Calculated properties

Calculations on SnNbMoO₆ (P4₂nm) with r²SCAN+U yield a volume of 12.1 Å³/atom.
With r2SCAN meta-GGA, we obtain for K₂InGaO₄ (I-4) an energy above hull of 58 meV/atom, a cohesive energy of 4.16 eV/atom and a density of 4.12 g/cm³.
With r2SCAN meta-GGA, we obtain for Mg₆Pd₅Sn (Immm) an electrons per atom (filled shells, Pd 4d) of 9.6, a band centre from the Fermi level (filled shells, Pd 4d) of -3.10 eV, an electrons per atom (filled shells, Sn 5s) of 1.7, a band centre from the Fermi level (filled shells, Sn 5s) of -7.66 eV, an electrons per atom (filled shells, Sn 5p) of 3.8 and a band centre from the Fermi level (filled shells, Sn 5p) of -3.19 eV.
With r²SCAN+rVV10, we obtain for CuNi(CN)₄ (Cmcm) an effective density of valence states at 300 K of 1.4e+21 per cm³ and a distance to the next valence band of its spin of 0.00 eV.
With r2SCAN meta-GGA, we obtain for Na₈P₂S (C2/m) an electron mass (at 25° from [101]) of 0.17 m_e, an electron mass (at 23° from [10−1]) of 0.18 m_e and an electron mass (along b) of 0.20 m_e.
Calculations on CuTi8N4 (C2/m) with r2SCAN meta-GGA yield a formation energy of -1.28 eV/atom.
With r2SCAN meta-GGA, we obtain for EuAt₂·2H₂O (C2/c) a distance to the next valence band of its spin of 0.00 eV and a distance to the valence top of the other spin of 1.59 eV.
Calculations on Hf₂AgZn₁₆ (R3m) with r2SCAN meta-GGA yield a unscreened plasma energy of free electrons of 4.08 eV, a least unscreened plasma energy over polarisations of 4.01 eV, a lowest plasmon of 13.10 eV, a sunlight absorbed by an opaque piece of 40 %, a daylight through a 10 nm film of 17 % and a width of hyperbolic range of 0.00 eV.
Calculations on SrCaAgAu (Amm2) with r2SCAN meta-GGA yield a mean Bader charge (Sr) of 1.32 e, a mean Bader charge (Ca) of 1.37 e, a mean Bader charge (Ag) of -1.15 e and a mean Bader charge (Au) of -1.54 e.
With r²SCAN+rVV10, we obtain for PdZr2Te4 (C2/m) an interband ε2 (3 eV) of 10 and an interband ε2 (5 eV) of 8.0.
Calculations on Ce₂US₅ (Pnma) with r2SCAN meta-GGA yield a sizes of spin moments (with spin-orbit coupling, Ce) of 0.98 μB, a sizes of spin moments (with spin-orbit coupling, U) of 1.74 μB and a net spin moment (with spin-orbit coupling) of 3.86 μB per formula unit.
Calculations on NbRuPd₂ (P4/mmm) with r2SCAN meta-GGA yield a width of hyperbolic range of 0.00 eV and a mean interband ε2 from 800 to 2500 nm of 48.